First-principles data

At the PET-MAD-S 1.6 (machine-learned potential) level, CuInS2 (copper indium sulfide) [R3m] shows a relative energy vs. the I-42d polymorph of 78.23 meV atom⁻¹.
At the r2SCAN level, MgZnO2 [C2/m] (remark: doubtful: it includes the strain energy of another functional's geometry) shows a total-energy difference E − E(ordered Cmmm) of -2.786 meV atom⁻¹.
At the LDA level, NiCu intermetallic [Cmmm] shows a ⟨v_F⟩ of 3.274 10⁵ m/s.
At the LDA level, an ultrathin sheet of WSeTe (+4.8% in-plane biaxial strain) shows a calculated E_g (direct) of 1.035 eV.
At the PBE level, Sr2SnTiO6 (strontium tin titanium oxide) [P4mm] (at the lattice parameters of Ba2SnTiO6) (remark: without LO-TO splitting) shows an ω_max(Γ) of 689 cm⁻¹.
At the r2SCAN level, MgO [Fm-3m] shows a m_h* (harmonic average over directions) of 0.895 mₑ and a melting temperature T_m of 3109 K. When it is measured, the melting point is 2800 °C (periclase, approximate value).
At the PBE level, YSc2InN4 (yttrium scandium indium nitride) [P4/mmm] shows a ΔE_f of -1.24 eV per atom.
According to PET-OMat-S (machine-learned potential), Mn3Ni9Ga4 [P4/mmm] (-1.6% biaxial strain in the (001) plane) has a mean atomic volume of 11.8 Å^3/atom.